Calculated properties

Al<sub>3</sub>P<sub>2</sub>As (space group No. 44), (0 1 0)-oriented surface, slab thickness = 11.8 Å by DFT-PBEsol → mean nearest-neighbour (NN) spacing 2.361 Å, geometric slab thickness excluding atomic radii 10.19 Å, smallest interatomic separation 2.330 Å
AgCuS (silver copper sulfide) (space group No. 63), (0 1 0)-oriented surface, slab thickness = 10.1 Å by DFT (LDA) → E<sub>surf</sub> 0.58 J/m^2